DFT (r2SCAN) run on BaMgAu₂Zn in I-4m2 finished: volume = 23.9 Å³ per atom
WC run on Co₃Al₄ in R-3m, (0001) facet, 12.8 Å thin film finished: calculated band gap = 0.00 eV
PET-MAD-S 1.6 (machine-learned potential) run on Sc₅Bi₄Te in I4/m finished: energy of formation = -0.98 eV per atom
HSE12s run on Nb3WCN3 in P3m1 finished: calculated band gap = 0.00 eV
hybrid DFT (HSE06) run on LaPtPdGa₂ in P4/nmm, (100) facet, 8.6 Å thin film (remark: doubtful: it includes the strain energy of another functional's geometry) finished: surface energy = 1.16 J/m²
optB88-vdW run on ordered Cs₀.₂Rb₀.₈I in Immm, (100) facet, 7.8 Å thin film finished: ionization potential = 5.16 eV
PBEsol+D3 run on In3Ga5Se4S4 in Pm, sheet, 2 layers (remark: doubtful) finished: ionization potential = 5.55 eV
hybrid DFT (HSE06) run on TaNbSi, thin film exposing the (110) face, ~9 Å thick ({112} of the parent tetragonal lattice), outermost Ta replaced by W finished: work function = 4.05 eV